First-principles data

| Crystal | Symmetry | Method | Surface energy per unit area [J/m²] |
|---|---|---|---|
| Nb1 Re2 Ti1(311) | Fm-3m | r2SCAN | 3.43 |
| Br1 F47 Mo8(112) | I4mm | r2SCAN+rVV10 | 0.03 |